## PdNiO₂ [R3̄m], j: 0.3, double counting: following, kelvin: 600
PBEsol+DMFT at 600 K with J = 0.3 eV, paramagnetic results
DMFT gap in the paramagnetic phase: 0.0 eV
DMFT mass enhancement 1/Z: 2.0
Sommerfeld constant per formula unit calculated within DMFT: 16.4 mJ/(mol K²)
largest long-lived local moment along one axis in paramagnetic DMFT: 0.6 Bohr magnetons
largest instantaneous local magnetic moment along one axis from DMFT: 1.27 Bohr magnetons